{"compound": "bare Cu(111)", "system": "ordered monolayer of the thiol C12H10S (R-SH → RS* + ½ H2, R = biphenyl-4-yl), 5.21 molecules per nm², 2 per cell", "method": "BEEF-vdW on rev-vdW-DF2 geometries", "remark": "not checked against measurements; without the metal adatoms that real thiolates bind", "grafting energy per molecule from the vapour onto the ungrafted surface (favourable when negative) [eV]": -0.45}
{"compound": "hydroxylated (0001) surface of α-Al2O3 with a bridging OH coverage of 15.3 per nm²", "system": "ordered monolayer of the silanetriol C12H25F3O3Si (O-H* + R-Si(OH)3 → O-Si(OH)2R* + H2O, R = 12,12,12-trifluorododecyl), grafting density 3.41 molecules/nm², 2 per simulation cell", "method": "BEEF-vdW on rev-vdW-DF2 geometries", "remark": "not checked against measurements; the silanes aren't cross-linked", "grafting energy per molecule from the vapour onto the ungrafted surface (favourable when negative) [eV]": -0.78}